Calculated properties

compound; system; functional; substitution energy E_sub [eV]
cadmium tin diphosphide chalcopyrite; arsenic replacing tin, site fraction 1/8; MACE-MPA-0 (machine-learned potential); 0.79